ScInN2 (R-3m) (+3% biaxial strain in the (11-20) plane, other dimensions held) was studied in PET-OMat-S (machine-learned potential), where its E(ε) − E(0) equals 27.30 meV per atom and its average of the two in-plane principal stresses (tension taken as positive) equals 11.05 GPa.